With r²SCAN+rVV10, we obtain for KErS2 (space group R-3m) (at 600 K) a third-order force as a percentage of the second-order force for classical thermal displacements of 28, a percent 4-phonon contribution to τ⁻¹ of heat-carrying phonons of 13 and a coherences' conductivity κC as a percentage of total lattice thermal conductivity of 4.